Crystal, System, Theory, Remark, in-plane (⊥ c) lattice thermal conductivity at 300 K [W m-1 K-1], Lattice contribution to the thermal conductivity in the c direction at 300 K [W m-1 K-1]
4H-carborundum, "Ge_Si, 4H polytype, hexagonal (h) Si site, neutral, 1e20 defects/cm³", PBEsol (partly with r2SCAN force constants) + T-matrix and Boltzmann transport, the same calculation in r2SCAN missed its lab check, 221, 196